We ran vdW-DF-cx on IrSiGe [Pmn21, no. 31] (remark: doubtful: it includes the strain energy of another functional's geometry) and found that its ΔH_mix relative to IrGe2 (Pnnm) and IrSi2 (Pnnm) is -9.806 meV atom⁻¹.